{"compound": "tetragonal CdP2Si", "space_group": "I-42d", "system": "bands: hse06, direction: fastest, kelvin: 600, field: 100, length: 50", "method": "ensemble Monte Carlo (on r2SCAN's valleys corrected by HSE06)", "μe along the field (Monte Carlo, 600 K) [cm²/Vs]": 220}